When an unsupported 5-cation-layer HfO2 (101) slab cleaved from the tetragonal P42/nmc phase (indexed on a 3.6 × 3.6 × 5.2 Å cell, with 1 HCl taken up on each face per 45 Å² cell) is calculated with r²SCAN+rVV10 (remark: not checked against measurements), the mean cation Bader charge in cation layer 1 (counted from the surface, mean of both faces) is 2.65 e, the mean cation Bader charge in cation layer 2 (counted from the surface, mean of both faces) is 2.68 e and the mean cation Bader charge in cation layer 3 (counted from the surface, mean of both faces) is 2.68 e.